Calculated properties

formula & functional & remark & 0 K thermochemical threshold energy [eV] \\
\hline
the gas-phase ion-pair formation e⁻ + VOF3 → VF3⁺ + O⁻ + e⁻ & CCSD(T)//ωB97X-D3(BJ) & not checked against measurements; some of this molecule's thresholds have a large triples correction & 14.69 \\